First-principles data

Calculations on Ga2AlAs3 (space group Imm2) with DFT (r2SCAN) yield a mean atomic volume of 22.8 Å^3/atom. With HSE06 with spin-orbit coupling, we obtain for Pb9Ti5O28 (space group Cmmm) an Eg,dir − Eg (HSE06+SOC) of 0.00 eV and a decrease in the HSE06 bandgap on including SOC of -0.04 eV. Calculations on orthorhombic germanium(II) selenide with r²SCAN+rVV10 yield a calculated density of 5.32 g/cm³ and a cohesion energy of 3.59 eV per atom. Experimentally, it has a density of 5.6 g/cm³ and a cohesive energy of 642 kJ/mol (heats of formation). Calculations on ScNiZn3Bi4 (space group Pm) with r²SCAN+rVV10 yield a calculated density of 9.20 g/cm³, an E_compound − E_competing phases of 83 meV atom⁻¹, a cohesion energy of 2.91 eV per atom and a density of states at the Fermi level of 0.29 per eV per atom. With DFT (r2SCAN), we obtain for V2InSn3 (space group Cmmm) a heat of formation of -0.10 eV per atom. Calculations on TiWO5 (space group P-1) with DFT (r2SCAN) yield a calculated density of 5.89 g/cm³, an E_compound − E_competing phases of 19 meV atom⁻¹ and a cohesion energy of 6.56 eV per atom. Calculations on Mn5S8 (space group F-43m) with HSE06+D3 (remark: the magnetic order is undecided) yield a largest atom-resolved magnetic moment of 4.15 Bohr magnetons, a volume magnetization μ0M of 0.91 T and a FM stabilisation energy against the most favourable competing order of 19 meV per magnetic atom. With r²SCAN+U, we obtain for GeVO4 (space group Cmmm) a largest atom-resolved magnetic moment of 0.79 Bohr magnetons, a volume magnetization μ0M of 0.00 T and a FM stabilisation energy against the most favourable competing order of -12 meV per magnetic atom. Calculations on V5Mn2Zn3 (space group P4/mmm) with DFT (r2SCAN) yield a net spin moment of 0.21 μB/atom. Calculations on Mg2(BO3)(OH) (space group Pna2_1) with derived from the RPA on the volume (on r²SCAN's orbitals) yield a RPA mass density of 2.95 g/cm³. Calculations on phosphorus(V) nitride (P3N5) (space group P2_1/c) with DFT (PBEsol) yield a rigidity modulus of 77 GPa and an elastic modulus of 173 GPa. Calculations on Cu3MgRh2O6 (space group C2/m) with DFT (r2SCAN) yield a calculated density of 6.25 g/cm³, an E_compound − E_competing phases of -4 meV atom⁻¹, a cohesion energy of 4.61 eV per atom and a density of states at the Fermi level of 0.52 per eV per atom.